Calculations on TlZrTe2 (thallium zirconium telluride) (space group R3m) with r2SCAN+rVV10 yield a volumetric mass density of 7.58 g/cc, an energy relative to competing phases of 6 meV atom⁻¹, an atomization energy per atom of 4.14 eV per atom and a density of states at the Fermi level of 0.65 per eV per atom.
Calculations on SrAlH5 (strontium aluminum hydride) (space group Ama2) with r2SCAN+rVV10 yield a volumetric mass density of 2.75 g/cc, an energy relative to competing phases of 10 meV atom⁻¹ and an atomization energy per atom of 2.90 eV per atom.
With r2SCAN+rVV10, we obtain for LiSr2Cu3Se4 (space group P21/m) a volumetric mass density of 5.61 g/cc, an energy relative to competing phases of 34 meV atom⁻¹ and an atomization energy per atom of 4.07 eV per atom.
Calculations on D022 Ni3Ta with r2SCAN meta-GGA yield a volumetric mass density of 12.35 g/cc, an atomization energy per atom of 5.82 eV per atom and a density of states at the Fermi level of 0.36 per eV per atom.